DFT results

## Bi3SbO2S4 in Cm
WC results
ΔH<sub>mix</sub> relative to Bi<sub>2</sub>OS<sub>2</sub> (C2/m) and Sb<sub>2</sub>OS<sub>2</sub> (C2/m): 9.436 meV/atom

## BiSbOS<sub>2</sub> in No. 8
vdW-DF3-opt1 results
remark: doubtful: it includes the strain energy of another functional's geometry
ΔH<sub>mix</sub> relative to Bi<sub>2</sub>OS<sub>2</sub> (C2/m) and Sb<sub>2</sub>OS<sub>2</sub> (C2/m): -3.978 meV/atom